DFT results

Within r²SCAN, In₃Al₂P₃Sb₂ [Imm2] is found to have an energy of formation of -0.37 eV per atom.